DFT results

ZnMg$_{3}$S$_{3}$Se (Pmm2), (001) biaxial strain, ε = -2%
functional: HSE06@PBE
computed min. direct gap: 3.611 eV